Computed values

Sn3Au2Sr (C2/m) by r2SCAN → abs. cross section per particle volume (small sphere in water, 400–700 nm) 15 μm²/μm³, abs. cross section per particle volume (small sphere in water, 700–1350 nm) 4.8 μm²/μm³
C13H18N8 (P-1) by HSE06 → calculated bandgap energy 4.05 eV
SnMo6S8 (R-3) by r2SCAN → ε_2 at 0.5 eV excluding the intraband (Drude) term 14, ε_2 at 0.75 eV excluding the intraband (Drude) term 6.2, ε_2 at 1 eV excluding the intraband (Drude) term 4.1, ε_2 at 1.25 eV excluding the intraband (Drude) term 2.5, ε_2 at 1.5 eV excluding the intraband (Drude) term 11, ε_2 at 2 eV excluding the intraband (Drude) term 12
Nb3Fe8Pt (P3m1) by r2SCAN + spin-orbit coupling → orbital moment of Pt for c-axis magnetisation 0.082 μ_B, orbital contribution to the Pt magnetic moment with spins oriented along the a axis 0.099 μ_B